DFT results

With AM05, we obtain for BiGaO3 (space group Cm) a hole effective mass (harmonic mean over directions) of 0.918 m_e.

Calculations on Cs2SiH6 (space group Fm-3m) with r2SCAN yield a hole effective mass (harmonic mean over directions) of 2.117 m_e.

Calculations on Cs2Na2PoTe (space group Imma) with r2SCAN yield a hole effective mass (harmonic mean over directions) of 0.911 m_e, a maximum phonon frequency at Γ (simulation cell) of 174.0 1/cm and a formation energy referenced to the P4/nmm phases of CsNaPo and CsNaTe of 1.478 meV/atom.

With LDA, we obtain for AgAlSiTe4 (space group I-4) a hole effective mass (harmonic mean over directions) of 0.254 m_e.

Calculations on PbHg2MgTe3S (space group P1) with PBEsol yield a hole effective mass (harmonic mean over directions) of 0.883 m_e, a G_Hill of 8.50 GPa, a Hill-averaged Young's modulus of 22.54 GPa, a maximum phonon frequency at Γ (simulation cell) of 345.7 1/cm, a νH of 0.325 and an isotropic aggregate VP of 2.184 km s⁻¹.

With EV93, we obtain for CuMg2AlTe4 (space group I-42m) a hole effective mass (harmonic mean over directions) of 0.621 m_e.

Calculations on NaLiHfF6 (space group P312) with PBEsol (remark: doubtful) yield a hole effective mass (harmonic mean over directions) of 2.312 m_e.

Calculations on PdSiS3 (space group C2/m) with rVV10 yield a hole effective mass (harmonic mean over directions) of 1.312 m_e, a G_Hill of 12.41 GPa, a Hill-averaged Young's modulus of 32.73 GPa and a νH of 0.319.